When tetragonal rubidium thallium ruthenium chloride Rb2TlRuCl6 [I4/m] is calculated with r2SCAN+rVV10 shifted to the HSE06 gap, the refractive index extrapolated to infinite wavelength is 1.93, the high-frequency dielectric constant ε∞ is 3.71, the index of refraction n for 589 nm light is 2.04, the long-wavelength birefringence is 0.032, the birefringence at a wavelength of 589 nm is 0.031 and the direct absorption onset at α = 1 μm⁻¹ is 3.09 eV.
We ran r2SCAN meta-GGA on tetragonal intermetallic Zr2FeAu [P4/mmm] and found that its electronic density of states N(EF) with SO coupling is 0.71 per eV per atom.
When orthorhombic magnesium platinum hydride Mg3PtH6 [Cmc2_1] is calculated with r2SCAN meta-GGA, the Pt–H nearest-neighbor distance is 1.64 Å and the Mg–H nearest-neighbor distance is 1.93 Å.
When tetragonal intermetallic Y2TiPt3Ga4 [P-4m2] is calculated with r2SCAN meta-GGA, the stiffness coefficient c11 is 138 GPa, the stiffness coefficient c12 is 110 GPa, the stiffness coefficient c13 is 124 GPa, the stiffness coefficient c33 is 173 GPa, the stiffness coefficient c44 is 36.5 GPa and the stiffness coefficient c66 is 43.9 GPa.
We ran r2SCAN meta-GGA on tetragonal intermetallic Co2RuIr [I-4m2] and found that its position of the reflectivity dip is 650 nm and its minimum reflectance of the dip is 65 %.
We ran r2SCAN meta-GGA on trigonal intermetallic Ni2Pt7 [P-31m] and found that its intraband plasma frequency is 5.41 eV, its root-mean-square Fermi velocity is 5.01 ×10⁵ m/s, its ρλ is 9.36 ×10⁻¹⁶ Ω m², its lowest Drude plasma frequency is 3.85 eV, its largest principal plasma frequency is 6.04 eV and its ρ0λ along the best axis is 7.74 ×10⁻¹⁶ Ω m².
We ran r2SCAN+rVV10 on monoclinic cesium rubidium indium chloride CsRbIn2Cl4 [P2/m] and found that its Rb NQCC (absolute value) is 3.76 MHz and its highest nuclear quadrupole resonance frequency of rubidium is 2.03 MHz.
When orthorhombic scandium osmium hydride ScOsH5 [Cmcm] is calculated with r2SCAN meta-GGA, the electron mass parallel to the c-axis is 0.47 mₑ, the electron effective mass along [010] is 1.4 mₑ and the effective electron mass in the a direction is 2.6 mₑ.
We ran r2SCAN+rVV10 shifted to the HSE06 gap on rhombohedral cesium rubidium mercury antimonide Cs2Rb2HgSb2 [R-3m] and found that its calculated onset energy in excess of the band gap Eg is 0.58 eV, its direct absorption onset at α = 10 μm⁻¹ is 2.21 eV, its absorption coefficient at 589 nm from direct transitions is 2.1 per μm and its ideal solar cell efficiency for a 0.5 μm thick absorber with direct absorption only is 17.2 %.
We ran HSE06 hybrid DFT on HfTiRh2Sb2 [Pm] and found that its calculated energy band gap is 1.45 eV.
We ran r2SCAN meta-GGA on orthorhombic yttrium nickel boride Y2NiB10 [Pbam] and found that its Y 4d electron count per atom (filled states) is 1.7, its normalized first moment of the occupied Y 4d projected density of states about EF is -4.22 eV, its Ni 3d electron count per atom (filled states) is 8.6, its normalized first moment of the occupied Ni 3d projected density of states about EF is -3.12 eV, its B 2p electron count per atom (filled states) is 2.5 and its normalized first moment of the occupied B 2p projected density of states about EF is -5.26 eV.
We ran r2SCAN meta-GGA on tetragonal PdCu2GeS4 [I-42m] and found that its ρλ figure of merit along the worst transport axis is 38.1 ×10⁻¹⁶ Ω m².